DFT results

When Pd5TlAs (P4/mmm) is calculated with PBE, the DOS near EF (about ±0.4 eV) is 0.233 states/eV per atom.

We ran HSE06 on Al4P3As(11-20) surface (R3m) (film 5.9 angstroms in thickness) and found that its calculated bandgap is 1.04 eV.

We ran SevenNet-0 (machine-learned potential) on a neutral N-site vacancy (V_N) in ZrHf2CN2 (P-3m1) (24 atoms per supercell, pure elements as reference) and found that its formation energy is 3.29 eV.

When Al2NP(11-20) surface (R-3m) (film 7.8 angstroms in thickness) is calculated with PBEsol, the E_surf is 0.93 J/m2.